First-principles data

Q: What does r²SCAN give for Sc7N (P6_3/mmc) (remark: the magnetic order is undecided)?
A: The maximum local moment m_max is 0.47 μ_B, the net magnetization is 0.25 T, the spin polarization ratio at the Fermi energy (absolute value) is 10 % and the energy change from FM to the most stable non-FM ordering is 0.0 meV per magnetic atom.

Task: estimate the r²SCAN+rVV10 result for Bi2NiSiS6 (Pnma).
Answer: maximum local moment m_max 1.40 μ_B, net magnetization 0.00 T and energy change from FM to the most stable non-FM ordering -3 meV per magnetic atom